Computed values

At the DFT (r2SCAN) level, WIr3Si4 in P21/m shows a net magnetization of 0.0 μ_B/atom.
According to DFT (r2SCAN), ZnHfMoO$_6$ in P312, no. 149 has a net magnetization of 0.0 μ_B/atom.
At the DFT (r2SCAN) level, GdO in Fm-3m shows a net magnetization of 0.0 μ_B/atom.
According to r2SCAN+rVV10, MoGeBi in P$\bar{4}$m2, no. 115 has a net magnetization of 0.0 μ_B/atom.
According to DFT (r2SCAN), Ga$_2$NbO$_5$ in Pc, no. 7 has a net magnetization of 0.0 μ_B/atom.
At the DFT (r2SCAN) level, FeO$_2$ in P4$_2$/mnm, no. 136 shows a net magnetization of 0.0 μ_B/atom.
According to r2SCAN+rVV10, CuSeS$_3$ in P3m1, no. 156 has a net magnetization of 0.0 μ_B/atom.
At the r2SCAN+rVV10 level, AgIn2AsS2 in I-4m2 shows a net magnetization of 0.0 μ_B/atom.
At the r2SCAN+U+rVV10 level, YVI$_5$ in P2/c, no. 13 (remark: the magnetic order is undecided) shows a net magnetization of 0.4 μ_B/atom.
At the DFT (r2SCAN) level, Ca2SiO4 in Pc shows a net magnetization of 0.0 μ_B/atom.
According to r2SCAN+rVV10, YbYI5 in P-3 has a net magnetization of 0.0 μ_B/atom.
At the DFT (r2SCAN) level, Co$_3$In$_4$Ga$_3$ in Im$\bar{3}$m, no. 229 shows a net magnetization of 0.0 μ_B/atom.
According to r2SCAN+rVV10, InGa$_3$S$_6$ in Pc, no. 7 has a net magnetization of 0.0 μ_B/atom.
At the r2SCAN+rVV10 level, Mg$_4$(BH$_4$)(BO$_3$)$_2$F in P2, no. 3 shows a net magnetization of 0.0 μ_B/atom.
According to r2SCAN+rVV10, YNi$_4$PSe$_4$ in R$\bar{3}$m, no. 166 (remark: the magnetic order is undecided) has a net magnetization of 0.0 μ_B/atom.
At the hybrid DFT (HSE06) level, Fe$_2$MoO$_6$ in R3m, no. 160 shows a net magnetization of 0.0 μ_B/atom.